crystal & space group & method & result \\
\hline
GePd$_2$Y & Pnma, #62 & r²SCAN & average volume per atom 18.2 Å³/atom \\
Na$_4$S$_5$Zn$_3$ & Pnma, #62 & r²SCAN & average volume per atom 19.7 Å³/atom \\
CrCsFO$_3$ & Cc, #9 & HSE06+D3 & magnetization M 0.00 Bohr magnetons per atom \\
Ga$_2$GeMgN$_4$ & I-42m, #121 & HSE06 & computed minimum direct band gap 3.45 eV; calculated density 5.27 g/cm³; E$_{compound}$ − E$_{competing}$ phases 26 meV atom⁻¹ \\